## amorphous SiO₂ with a surface OH concentration of 4.1 × 10¹⁴ cm⁻², etch step (*O)2SiF(OH) + HF(g) + NH3(g) → (*O)SiF2(OH) + *OH + NH3(g) (HF breaking the Si-O back bond, with NH3 as the proton's relay), at a site where one Si atom starts bonded to F at 1.59, O at 1.59, O at 1.61, O at 1.63 Å, 1.45 nm² cell
ωB97M-V//r²SCAN+rVV10 results
remark: r2SCAN+rVV10 missed its lab check on barriers; a better way to the gas may need less; one patch of a glass that a learned potential made; one site of one small amorphous model; the reference surface relaxed to a lower form; the surface is metastable, as it has a lower form
overall activation barrier including product desorption (maximum energy increase from any state to a subsequent one): 1.02 eV

## Ru(0001) with 8.9 O per nm² on its terrace, etch step *RuO + *O → RuO2(g) (the Ru is an adatom, and takes O from the terrace), 1.01 nm² cell
rev-vdW-DF2//r²SCAN+rVV10 results
remark: not checked against measurements; a structure isn't fully relaxed; its electronic state is in doubt; the open-shell product is less sure
overall activation barrier including product desorption (maximum energy increase from any state to a subsequent one): 3.95 eV

## hydrogen ingress at the (110) face of molybdenum, 1.8 H atoms/nm², from its most stable site up to 2.15 Å deep to that 2.15 to 4.3 Å deep
r²SCAN+rVV10 on rescaled rev-vdW-DF2 geometries results
overall energy barrier without zero-point correction: 0.26 eV

## fluorine-passivated Si(100)-2×1 surface with one fluorine atom on each dimer atom, etch step (*Si)2(*SiF)Si• + FNO(g) → (*Si)2(*SiF)SiF + NO(g) (the dangling bond taking F from FNO), 1.18 nm² cell
HSE06-D3(BJ)//r²SCAN+rVV10 with a ωB97M-V cluster correction results
remark: r2SCAN+rVV10 missed its lab check on barriers; no saddle was found; other bonds change too; semilocal DFT tends to lower or remove radicals' barriers
overall E_a (max. rise from any state to a later one, incl. desorption): 0.94 eV

## carbon ingress at the (100) face of rhodium, 1.7 C atoms/nm², from its most stable site on the surface to that up to 2.15 Å deep
BEEF-vdW on rescaled rev-vdW-DF2 geometries results
overall energy barrier without zero-point correction: 1.70 eV